{"compound": "La₂LuAlO₆", "space_group": "#148", "method": "PBE", "hole mass (harmonic mean over directions) [m_e]": 1.496}